Calculated properties

r2SCAN+rVV10 predicts that the ligand transfer F* + AlCl(CH3)2 → Cl* + AlF(CH3)2, which hands Cl to a top Al atom (originally bonded to 6 F) on α-AlF3(01-12) at its sixfold site (1.92 nm² cell) has a length of the new Cl-Al bond in the product of 2.14 Å.

r2SCAN+rVV10 gives the ligand transfer F* + TiCl4 → Cl* + TiFCl3, which hands Cl to a top Al atom (originally bonded to 2 O and 2 F) on non-crystalline Al$_2$O$_3$ with 7.2 F atoms per square nanometre (1.11 nm² supercell) (remark: one patch of a glass that a learned potential made; the surface is metastable, as it has a lower form) a length of the new Cl-Al bond in the product of 2.08 Å.